Computed values

Within r²SCAN, RuVO₄ (space group Cmmm, #65) is found to have a N(E) within ~0.2 eV of E_F of 0.516 states/eV per atom.

A neutral monovacancy (site 1 of 2) in R8 germanium (space group R3̄, #148) (32-atom cell, from the pure elements) was studied in PBEsol (remark: doubtful: it includes the strain energy of another functional's geometry), where its energy of formation equals 1.43 eV.

A neutral missing sulfur atom in a sheet of zirconium disulphide (36-atom cell) was studied in PW91, where its highest spin moment of any atom equals 0.003 Bohr magnetons.

Within r2SCAN+D3(BJ), the (010) surface of Ga (space group Cmce) (3.8 Å film) is found to have a work function Φ of 4.20 eV. When Ga (orthorhombic, Cmce) is measured, the work function is 4.2 eV.